DFT results

r2SCAN gives a neutral Sb vacancy (V<sub>Sb</sub>) (site 1 of 2) in ScBiSb<sub>2</sub>Te<sub>6</sub> [Cm, no. 8] (30-atom cell) (remark: doubtful) a net magnetic moment of the simulation cell (spin only) of 1.027 Bohr magnetons and a maximum atom-resolved spin moment of 0.121 Bohr magnetons.